DFT results

## spinel MgRh2O4 (space group Fd-3m), (100) surface, ending in half a plane of Mg over 2 O
r²SCAN results
outward relaxation of surface Mg atoms relative to the slab center: -1.29 Å

## Lu2CCl2 (space group R-3m)
HSE06 results
calculated single-layer band gap: 1.72 eV

## beta-HfMo2O8 (space group C2/c), Mo-on-Hf antisite
r2SCAN with HSE06 band edges results
remark: further charges may be stable
unpaired-electron count n_unp at a net charge of +2: 0.00
unpaired-electron count n_unp at a net charge of +1: 1
unpaired-electron count n_unp at a net charge of 0: 2

## BaMg2P2 (space group P-3m1), Ba vacancy
r2SCAN+rVV10 with HSE06 band edges results
300 K emission peak width (FWHM) for capture of a CBM electron by the -1 charge state: 0.34 eV

## LiAlSi2O6 (space group C2/c), Si vacancy, in the growth that favours it most
r2SCAN with HSE06 band edges results
remark: further charges may be stable
defect formation energy at mid-gap: 3.57 eV

## SrPb2P2 (space group R-3m)
r2SCAN+rVV10 results
energy above the convex hull: 0.0 meV atom⁻¹
energy of cohesion: 3.68 eV atom⁻¹
density ρ: 6.61 g/cm3
ΔE_f with SOC: -0.588 eV atom⁻¹

## polar orthorhombic HfO2 (space group Pca21), Ta–Sr complex (Ta_{Hf}–Sr_{Hf})
HSE06 results
remark: some electrons of Sr_Hf–Ta_Hf(-4) may be the host's own; some electrons of Sr_Hf–Ta_Hf(-5) may be the host's own; Sr_Hf–Ta_Hf(-5) may not be converged
(5−/4−) transition level above the valence band: 5.70 eV
(5−/4−) transition level below the conduction band: 0.38 eV

## La4MnOS6 (space group P63mc), (11-20) surface, S-terminated, with LaS and La2MnOS2 beneath, from the bulk band edges
r²SCAN results
electron affinity χ: 3.98 eV

## ZnSeO3 (space group Pnma), S on O's site, site 8d at 0.19 0.08 0.37
DD-RSH-CAM results
remark: further charges may be stable
(3+/4+) transition level above the valence band: 0.87 eV
(3+/4+) transition level below the conduction band: 5.45 eV
(2+/3+) triple donor level above the valence band: 1.34 eV
(2+/3+) triple donor level below the conduction band: 4.98 eV
(0/2+) transition level above the valence band: 1.97 eV
(0/2+) transition level below the conduction band: 4.36 eV

## 1T-PtS2, Cl substitutional on S, under the most favorable growth conditions for the defect
r2SCAN+rVV10 with HSE06 band edges results
defect formation energy at mid-gap: 1.40 eV

## chalcopyrite GaAlN2, N-on-Ga antisite
DD-RSH-CAM results
(+/2+) double donor level above the valence band: 1.51 eV
(+/2+) double donor level below the conduction band: 3.36 eV
(0/+) donor level above the valence band: 2.64 eV
(0/+) donor level below the conduction band: 2.23 eV
(−/0) acceptor level above the valence band: 2.89 eV
(−/0) acceptor level below the conduction band: 1.98 eV

## W(Te1−xSx)2 (x = 0.0665) (space group P63/mmc), random substitutional alloy
HSE06 results
calculated E_g (with SOC): 1.09 eV
calculated min. direct gap: 1.40 eV
calculated bowing parameter b of the energy gap: 0.46 eV

## GaAl7O12 (space group R-3), Ga-on-Al antisite, 18f site at (0.0, 0.5, 0.15), most favorable growth conditions for the defect
r2SCAN with HSE06 band edges results
remark: further charges may be stable
defect formation energy at mid-gap: 0.22 eV

## wolframite InTaO4 (space group P2/c), In on Ta's site
r2SCAN with HSE06 band edges results
remark: further charges may be stable
unpaired-electron count n_unp at a net charge of 0: 2
unpaired-electron count n_unp at a net charge of -1: 1
unpaired-electron count n_unp at a net charge of -2: 0.00

## YCuSe2 (space group P2/m), Mg substitutional on Cu
HSE06 results
remark: further charges may be stable
(0/+) donor level above the valence band: 1.58 eV
(0/+) donor level below the conduction band: 0.02 eV

## La6Mg23C (space group Fm-3m), (110) surface, terminated by a half-occupied layer of Mg, with 2 La beneath
r²SCAN results
electron work function: 3.30 eV

## alpha-Al2O3 (space group R-3c), Ga on Al's site next to interstitial O
HSE06 results
remark: some electrons of Ga_Al–O_i(-4) may be the host's own; Ga_Al–O_i(-4) may not be converged
metastable (4−/3−) transition level above the valence band: 7.09 eV
metastable (4−/3−) transition level below the conduction band: 1.02 eV

## Np (space group Pnma)
r²SCAN results
DOS(E_F) (with SOC): 2.15 per eV per atom

## C7H8CuIN2O (space group P-1), (01-1) surface, ending in H (out of OH2) over OH (out of OH2) and CH, from the bulk band edges
r2SCAN+rVV10 results
E_vac − E_VBM: 4.67 eV

## ScGeO (space group P4/nmm), (001) surface, terminated by a half-occupied layer of Ge, with Sc beneath
r²SCAN results
mean tensile surface stress (τ_11 + τ_22)/2: -1.0 N/m

## EuTl3 (space group Pm-3m), (100) surface, EuTl-terminated, with 2 Tl beneath
r²SCAN results
electron work function: 2.92 eV

## pyrophyllite dehydroxylate (Al2Si4O11), F substitutional on O, crystallographic site 1a located at 0, 0, 0
HSE06 results
(−/+) transition level above the valence band: 4.90 eV
(−/+) transition level below the conduction band: 1.21 eV

## Ba8CuIn2 (space group C2/m), (010) surface, Ba8CuIn2-terminated, with Ba8CuIn2 beneath
r²SCAN results
specific surface energy: 0.42 J/m^2

## Sc4TiN5 (space group I4/mmm), (101) surface, terminated by a half-occupied layer of Sc, with N, Sc, N, Sc, N and Sc beneath and, on the other side, terminated by a half-occupied layer of Sc, with N and Ti beneath
r²SCAN results
surface energy averaged over both terminations: 2.96 J/m^2
half the trace of the mean surface stress tensor (tensile positive): -0.5 N/m